Simulation summary

HSE06 run on LaPdGa in P-6m2, Al substituting for Ga, 1 in 12 finished: density of states within about 0.4 eV of the Fermi level = 0.620 states/eV per atom
PBEsol run on CdSbSe2I in C2/m, (100) surface plane, 13.5 Å film finished: ionization potential = 5.18 eV
HSE06 run on Co5Si3 in P6_3/mcm, Al atom occupying a Co lattice site (8-fold site), 1 in 20 finished: density of states within about 0.4 eV of the Fermi level = 0.126 states/eV per atom, spin polarisation near the Fermi level = 27.37 %, net spin moment of the cell = 24 μB, largest spin moment on one atom = 1.764 μB
HSE06 run on Ag5Al3 in R3m, (11-20) surface, 4.4 Å film (remark: doubtful: it includes the strain energy of another functional's geometry) finished: surface energy = 0.98 J/m2